r²SCAN+rVV10 gives In2ZrF6 [C2/m] (remark: has imaginary modes) a softest phonon mode frequency (negative if unstable) of -21 cm⁻¹, an ω_max of 586 cm⁻¹ and a highest Γ-point LO phonon wavenumber of 582 cm⁻¹.
r2SCAN meta-GGA predicts that Ba8HfTi7O24 [I4mm] (remark: has imaginary modes) has a softest phonon mode frequency (negative if unstable) of -179 cm⁻¹ and an ω_max of 802 cm⁻¹.